Simulation summary

[RPBE] TaRhAl2 (P4/mmm): formation energy = -0.5 eV/atom
[PET-MAD-S 1.6 (machine-learned potential)] Sr2AsBr (R-3m, #166): formation energy = -1.9 eV/atom
[PBEsol] HgZnAs (F-43m): formation energy = 0.2 eV/atom
[r2SCAN] Mg3PbSe4 (Pm-3m, #221): formation energy = -1.1 eV/atom